DFT results

Formula & System & Functional & Result \\
\hline
gaseous PH(NEt2)2⁺ & doublet, cation of: bis(diethylamino)phosphine & ωB97X-D3(BJ) & Hirshfeld charge q(P) 0.38 e; Hirshfeld (stockholder) charge of the terminal H directly attached to the central P 0.04 e; least positive Hirshfeld charge on one diethylamido ligand 0.20 e; most positive Hirshfeld charge on one diethylamido ligand 0.38 e; Hirshfeld spin density on P 0.42; Hirshfeld spin population ρ$_{spin}$ of the single-atom H substituent on the central P 0.06 \\
gaseous P(SMe)3 & name: tris(methanethiolato)phosphine & ωB97X-D3(BJ) & Hirshfeld charge q(P) 0.07 e; least positive Hirshfeld charge on one methanethiolato ligand -0.05 e; most positive Hirshfeld charge on one methanethiolato ligand -0.01 e \\